DFT results

- cubic BAs (F-43m): r2SCAN top of the phonon bands (216-site supercell, without LO-TO splitting) 732 cm-1
- zinc-blende ZnS (F-43m): r2SCAN top of the phonon bands (216-site supercell, without LO-TO splitting) 352 cm-1
- monoclinic ZrO2: r2SCAN top of the phonon bands (144-site supercell, without LO-TO splitting) 806 cm-1